Computed values

According to GGA-PBEsol, HfTiSi2 in Pmn21 (+2% uniaxial strain along [100]) has a theoretical E_gap of 0.0 eV.

At the vdW-DF-cx level, hexagonal GaN (uniaxial strain ∥ [112̄0]: +1.5%, transverse dimensions constant) shows a total energy per atom referenced to zero strain of 2.613 meV atom⁻¹ and an applied uniaxial stress (σ > 0 for tension) of 4.569 GPa.

According to PBE+D3(BJ), trigonal WReS₃Se in P3m1, #156 has an average volume per atom of 18 A^3/atom.

According to GGA-PBEsol, Ta₂GaC MAX phase has an E_f of -0.6 eV/atom.

According to LDA+SOC, trigonal Ge₃SSeTe in P3m1, #156 (remark: doubtful: the gap is so narrow that the bands may be inverted) has a hole conductivity effective mass (directional harmonic mean) of 0.115 m0.

According to r²SCAN+rVV10, tetragonal Ni₂Cu₂N in P4/mmm, #123 ([110] axis strained uniaxially by -0.8%) has a magnetization M of 0.1 μB per atom.

According to AM05, a sheet of AlSbTe3 (remark: doubtful) has an electron affinity (EA) of 4.1 eV.

According to GGA-PBEsol, rhombohedral ordered In₁.₅Al₀.₅O₃ in R3, #146 has an effective mass of electrons of 0.20 m0.

At the SCAN level, hexagonal HfSiC₂ in P6₃mc, #186 (remark: doubtful: it includes the strain energy of another functional's geometry) shows an E_f of -0.2 eV/atom.

According to PET-OMAD-S (machine-learned potential), orthorhombic WGeSi in Cmcm, #63 ((010)-plane biaxial strain: -1%) has an average volume per atom of 14 A^3/atom.

According to PET-MAD-S 1.6 (machine-learned potential), orthorhombic ordered Ga₀.₇₅Al₀.₂₅N in Cmmm, #65 (remark: without LO-TO splitting) has a highest optical phonon frequency at Γ of 684 cm^-1.

According to r²SCAN, rhombohedral InAlO₃ in R3c, #161 has a hole conductivity effective mass (directional harmonic mean) of 2.757 m0, a VRH shear modulus G of 108.3 GPa, a Hill-averaged Young's modulus of 273.2 GPa, a single-crystal elastic constant C11 of 399.6 GPa and a single-crystal elastic constant C12 of 163.8 GPa.